HSE predicts that In7GaP8 in F-43m has a computed energy band gap of 1.41 eV. r²SCAN+rVV10 predicts that K3Ce3PaS8 in R-3m has a first-neighbor distance r(Pa–S) of 2.75 Å, a first-neighbor distance r(Ce–S) of 2.86 Å and a first-neighbor distance r(K–S) of 3.22 Å. r²SCAN+rVV10 predicts that La6CP2S3 in C2/m has a plasma energy ħω_p of 3.52 eV, an RMS Fermi velocity of 6.30 ×10⁵ m/s, an electrical resistivity times electron MFP of 25.9 ×10⁻¹⁶ Ω m², a plasma frequency along the direction where it is lowest of 3.38 eV, an ω_p,max of 3.63 eV and a best-axis ρλ of 23.6 ×10⁻¹⁶ Ω m². r²SCAN gives hexagonal ErSi2 a L* of 87, an a* of 0.00, a CIELAB b* of 4 and a chroma (C*_ab) of 4. r²SCAN predicts that RuO2F in Pnna has a linear pressure coefficient of E_g of -30.0 meV/GPa, a computed band-gap deformation potential dE_g/d ln V of 1.19 eV, a computed volume deformation potential of the minimum direct band gap of 1.52 eV, a d ln μ/d ln V of the magnetic moment μ of 0.05 and an inverse volume compressibility of 39.5 GPa. r²SCAN gives Na3Pb2NbS6 in C2/m a first-neighbor distance r(Nb–S) of 2.48 Å, a first-neighbor distance r(Na–S) of 2.81 Å and a first-neighbor distance r(Pb–S) of 2.88 Å. r²SCAN+rVV10 gives La3Te4 in I-43d an occupied Te 5p band center relative to the Fermi level of -3.86 eV. r²SCAN predicts that ZrCuGa in Imm2 has a bulk modulus B_0 of 132 GPa.